Computed values

Fe2Ni3 (R-3m), (10-11) surface, 6.4 Å film by PBEsol => density of states within about 0.2 eV of the Fermi energy 1.228 states/eV per atom, spin polarisation near the Fermi level -71.59 %, maximum site-projected spin moment 2.793 μ_B
Co2Hf (Fd-3m), neutral H interstitial, 24-atom cell by r²SCAN (remark: doubtful) => net spin magnetic moment per cell 16.25 μ_B
Al2GaP3 (P3m1), neutral antisite P on the Ga sublattice, 24-atom cell, from the pure elements by r²SCAN (remark: doubtful: it includes the strain energy of another functional's geometry) => defect formation energy 3.02 eV
YTi2S4I (P4/mmm) by PBEsol => elastic modulus C33 85.69 GPa, elastic modulus C44 14.91 GPa
B2LuO6Sc (R-3) by HSE06 => calculated largest energy gap near the Fermi level 6.513 eV, calculated HOMO-LUMO gap 6.513 eV
MoSn2 (0001) surface (P6222), 4.9 Å film by PBE (remark: doubtful: it includes the strain energy of another functional's geometry) => surface energy γ 0.93 J/m^2
alpha-cristobalite SiO2 (P41212), (001) surface, 10.7 Å film by RPBE (remark: doubtful: it includes the strain energy of another functional's geometry) => surface energy γ 1.81 J/m^2; vs lab value: SiO2 (phase not stated): mean surface energy 0.287 J/m²
S2Sc2Se (I-4m2) by r²SCAN (remark: without LO-TO splitting) => highest optical phonon frequency at Γ 379 cm-1
tin dioxide (I4/m) by PBEsol => formation energy from the elements -1.68 eV atom⁻¹; vs lab value: SnO2 (cassiterite, P42/mnm): formation enthalpy -577.63 kJ/mol (298 K)
As3Cs6ScSe3Y2 (P-62m) by LDA (remark: doubtful: it includes the strain energy of another functional's geometry) => formation energy from the elements -0.68 eV atom⁻¹
MgZnO2 (R-3m), (11-20) surface, 7.5 Å film by PBEsol => nearest-neighbor distance averaged over all atoms 2.037 Å, separation of the film's two opposite outermost atomic planes 5.930 Å, minimum distance between any two atoms 1.998 Å
PbCl2 (Fm-3m), (110) surface, 4.9 Å film by MACE-MPA-0 (machine-learned potential) => surface energy γ 0.09 J/m^2